Calculated properties

Crystal, Space group, Case, Method, Lowest optical phonon frequency at Γ (imaginary shown as negative) [cm^-1], Mean clamped-ion dielectric constant, n∞ (orientational average)
Be4SO3, Amm2, "+2% biaxial strain in the (001) plane, other dimensions held", DFT-PBEsol, 139.8, 3.905, 1.976